First-principles data

[r²SCAN+rVV10] bare GaN(10-10), surface Ga atom (bonded to 3 N, and to S of the adsorbate; 0.1 Å above the adsorbate-free surface's top heavy atom) beside reacted H2S (split into SH (on Ga) and H (on N)), coverage 1.01 per nm² (remark: other products may be lower): shortest bond length Ga-N = 1.95 Å, longest bond length Ga-N = 1.96 Å, bond length Ga-S (to the adsorbate) = 2.23 Å
[r²SCAN+rVV10//rev-vdW-DF2] the reaction Mo((CH3)3CN)2* → Mo((CH3)3CN)* + (CH3)3CN* on Mo(111) (remark: the same calculation in rev-vdW-DF2 missed its lab check): activation barrier from the adsorbed reactant = 1.34 eV
[r2SCAN] wurtzite Al0.75Sc0.25N with Y on 12.5% of the cation sites, stress-free, one quasi-random Al30Sc12Y6N48 cell, uniform polarization reversal through the layered hexagonal structure (remark: the same calculation in r2SCAN+rVV10 missed its lab check; real films switch at far lower fields): intrinsic coercive field from the path's steepest slope (forward) = 16.1 MV/cm, intrinsic coercive field from the path's steepest slope (backward) = 16.2 MV/cm
[rev-vdW-DF2//r²SCAN+rVV10] H-passivated Si(001)-(2×1), reaction Si2H6(g) + H* → SiH3* + SiH4(g) (exchange with a surface group; the molecule's Si atom gives one of its own H atoms to the leaving group, and takes the surface's) at a surface Ge atom next to Si, surface supercell of 2.36 nm² (remark: not checked against measurements; a higher saddle may lie on the way): activation barrier (from the adsorbed state) = 1.77 eV, transition-state energy (relative to the separated reactants) = 1.41 eV, reverse barrier (from an intermediate) = 2.07 eV, overall barrier (largest rise from any state to a later one, desorption included) = 1.77 eV
[B2GP-PLYP-D3(BJ)//ωB97X-D3(BJ)] the gas-phase dissociation SiMe3(NHtBu) → SiMe3 + NHtBu (remark: not checked against measurements): bond dissociation energy at 0 K = 4.34 eV
[r2SCAN] Ru-site Mn at the [1-10] symmetric tilt Σ3 (111) grain boundary in CsCl-type RuAl, substitutional at a Ru site 2.6 Å from the GB plane, one solute per 0.62 nm² (remark: not checked against measurements): segregation energy from a substitutional site in bulk RuAl (negative if bound) = 0.00 eV
[TASK on r²SCAN geometries] 4H-SiC (P63mc) with Ge on 2.78% of the C sites (1.3×10²¹ cm⁻³), periodic array of neutral dopants, site beside 4 Si (quasi-cubic), at the undoped r2SCAN lattice, site symmetry 3m, no spin-orbit coupling (remark: not checked against measurements; another form is close in energy, and other methods may prefer it): band velocity relative to the undoped band's (corrected for the array's band folding, conduction band, at the level that one electron per dopant would reach) = 0.99, spectral weight kept by the unfolded band (conduction band, at the level that one electron per dopant would reach) = 95 %, share of the band on Ge (conduction band, at the level that one electron per dopant would reach) = 1.8 %, share of the band on the replaced atom before doping (conduction band, at the level that one electron per dopant would reach) = 1.1 %
[PBE0-D3(BJ)//ωB97X-D3(BJ)] dissociative electron ionisation of isolated Ga(OAc)2 (products: Ga(OAc), rearranged OAc⁺, 2 e⁻) (remark: not checked against measurements): thermochemical threshold energy at 0 K = 10.09 eV
[transition-state theory on r²SCAN+rVV10] amorphous HfO2 film surface with an areal OH density of 6.7/nm², reaction O-H* + Ru(EtCp)2 → O-Ru(EtCp)* + EtCpH (Ru(EtCp)2 = bis(ethylcyclopentadienyl)ruthenium) at a full inhibitor layer of trimethoxy(propyl)silane (bound by Si(nPr)(OMe)3 + H* → SiC5H13O2* + CH4O; 2.5 per nm²), 1.19 nm² slab cell, gas phase at 10 Pa (remark: not checked against measurements; from a constrained structure, not a true saddle; one patch of a glass that a learned potential made; the final products' energy is unknown; with estimated vibrations): log10 of the net rate per site in s⁻¹, ignoring competing reactions (150 °C) = -49.1, log10 of the net rate per site in s⁻¹, ignoring competing reactions (250 °C) = -40.0, log10 of the net rate per site in s⁻¹, ignoring competing reactions (350 °C) = -33.9
[r2SCAN] rhombohedral LiTaO3 in R3c, LiNbO3-type crystal, [10-10] compressive loading, cell otherwise free to relax (remark: past the first instability in r2SCAN): true compressive stress (at 18% compressive strain) = 49.7 GPa, true compressive stress (at 20% compressive strain) = 55.0 GPa, true compressive stress (at 21% compressive strain) = 55.3 GPa, true compressive stress (at 21.5% compressive strain) = 55.0 GPa
[PBEsol] 3R-Ta2CS2, cell and coordinates from the r²SCAN meta-GGA (remark: without dispersion, so weakly bound layers or chains may lie too far apart): mean Fermi velocity = 6.37 ×10⁵ m/s
[transition-state theory on r²SCAN+rVV10] amorphous SiO2 film surface with an areal OH density of 4.1/nm², reaction CCTBA → Co2(CO)5(C6H10)* + CO (CCTBA = dicobalt hexacarbonyl tert-butylacetylene), 1.45 nm² slab cell, gas phase at 10 Pa (remark: this method missed its lab check on sticking probabilities; a lower path may exist; one patch of a glass that a learned potential made; the saddle may be that of another motion; the slab has a lower form): log10 of the net rate per site in s⁻¹, ignoring competing reactions (150 °C) = -10.7, log10 of the net rate per site in s⁻¹, ignoring competing reactions (250 °C) = -8.7, log10 of the net rate per site in s⁻¹, ignoring competing reactions (350 °C) = -7.4, log10 of the net rate per site in s⁻¹, ignoring competing reactions (450 °C) = -6.4
[ωB97M-V/SMD//B3LYP-D4] H2O2-induced oxidation in water of the Si–Sn linkage in a Si(OH)3–SnH3 cluster representing SiGeSn, 3 extra explicit H2O, [etchant] = 1 M, multistep oxidation, not the lowest path found (remark: this method missed its lab check; probably too high, as this functional overestimates saddles with a long O-O bond): Gibbs energy barrier at 25 °C (largest rise from the reactants or any minimum reached first) = 95.8 kJ/mol
[TASK on r²SCAN geometries] bulk GaAs (F-43m) in which O substitutes for 6.25% of the As (N_O = 1.4×10²¹ cm⁻³), periodically repeated neutral dopants, lattice constants fixed at the undoped r2SCAN values, no SOC (remark: not checked against measurements; its carriers are neither clearly free nor bound): calculated mean energy of the impurity band in the gap (above the valence band edge) = 1.34 eV, calculated bottom of the impurity band in the gap (above the valence band edge) = 0.40 eV, calculated top of the impurity band in the gap (above the valence band edge) = 1.57 eV, filling of the impurity band in the gap = 50 %, share on O of the impurity band in the gap = 8 %, share on O's neighbors of the impurity band in the gap = 36 %
[PBEsol ΔSCF on r²SCAN+rVV10 geometries] Ir(111) with a quarter monolayer of O adsorbed at fcc hollows in a (2×2) pattern, S atom (bonded to H and C, and to Ir of the surface; donating an H bond to O) of intact adsorbed BuSH, at a coverage of 0.98/nm² (remark: not checked against measurements): core-level S 2p3/2 binding-energy shift (relative to S bonded to H and C in gaseous BuSH, after adding the adsorbate-free surface's work function) = 0.01 eV
[harmonic transition-state theory on RPBE//rev-vdW-DF2] Al(CH3)3I(a) → Al(CH3)2I(a) + CH3(a) at the Al-terminated Al3Ti(110) surface (remark: only an estimate, as no saddle converged): log10 of the forward rate constant in s⁻¹ (200 °C) = 9.4, log10 of the forward rate constant in s⁻¹ (300 °C) = 10.1, log10 of the forward rate constant in s⁻¹ (400 °C) = 10.6
[LAK + Boltzmann transport with a constant relaxation time] orthorhombic LaNiIn4 in Cmcm, structure optimized with r2SCAN, axes chosen so that b > c > a (remark: the same calculation in r2SCAN missed its lab check on Hall coefficients for a constant mean free path; a component's sign depends on the scattering that is assumed): ordinary weak-field Hall coefficient at 295 K (negative if electron-like) (field along a) = 1.25 ×10⁻¹⁰ m³/C, ordinary weak-field Hall coefficient at 295 K (negative if electron-like) (field along b) = 2.18 ×10⁻¹⁰ m³/C, ordinary weak-field Hall coefficient at 295 K (negative if electron-like) (field along c) = 3.08 ×10⁻¹⁰ m³/C, ordinary weak-field Hall coefficient at 295 K (negative if electron-like) (averaged over directions) = 2.17 ×10⁻¹⁰ m³/C
[PBEsol ΔSCF on r²SCAN geometries] AlN, V_N–C_N center, charge +2, atom: Al with 2 N at 1.83 Å and 1 C at 1.85 Å, 1.8 Å from the defect (remark: such values missed their lab check, which had only other elements): core-level Al 2p binding-energy shift (relative to the perfect crystal) = 0.71 eV
[r2SCAN] H interstitial in amorphous Ga-Zn-O (Ga:Zn = 1:5), in charge state -1, bonded as H–O(Zn)3 with O–Zn distances 1.97, 2.05, 2.06 Å, next O 2.1 Å from H (remark: a learned potential made the glass; this method's wavenumbers just missed their lab check): harmonic O-H stretch wavenumber = 3481 cm-1, O-H bond length = 0.980 Å, Bader charge of H = 0.62 e
[PBE0-D3(BJ)//ωB97X-D3(BJ)] gas-phase dissociative ionization e⁻ + NC4H8 → C4H7N⁺ (SMILES C1=NCCC1) + H + 2 e⁻, parent molecule: the neutral radical of the pyrrolidino ligand (remark: not checked against measurements): thermochemical threshold energy at 0 K = 10.36 eV
[r²SCAN-D4//ωB97X-D3(BJ)] the gas-phase dissociative electron attachment e⁻ + SeEtF → SeF + C2H5⁻ (remark: not checked against measurements): thermochemical threshold energy at 0 K = 2.96 eV
[LAK on r²SCAN geometries] low-density amorphous InGaZnO4 (4.75 g/cm³), Zn atom (bonded to 4 O; 3.40 Å from the defect) at an O vacancy holding two H (charge 0; as two H on metals; the missing O was bonded to 2 In and 1 Zn; nearest metals In at 2.1 Å, In at 2.5 Å, Zn at 2.5 Å, Zn at 2.6 Å and Zn at 3.7 Å) (remark: such values missed their lab check; a learned potential made the glass): quadrupole coupling C_Q of ⁶⁷Zn = 14.7 MHz
[harmonic transition-state theory on r²SCAN+rVV10//rev-vdW-DF2] decomposition of surface-bound CF2O to surface-bound CFO and fluorine adatom on Ru(0001) (remark: the same calculation in rev-vdW-DF2 missed its lab check on barriers): log10 of the forward rate constant in s⁻¹ (200 °C) = 12.0, log10 of the forward rate constant in s⁻¹ (300 °C) = 12.1, log10 of the forward rate constant in s⁻¹ (400 °C) = 12.1, log10 of the backward rate constant in s⁻¹ (300 °C, per site at unit coverages) = 2.4, log10 of the reaction probability per collision from the gas (300 °C) = 0.0
[PBEsol] the Σ59 (553)[1-10] symmetric tilt grain boundary in fcc Rh (remark: the same calculation in r2SCAN missed its lab check): grain boundary energy = 1.434 J/m²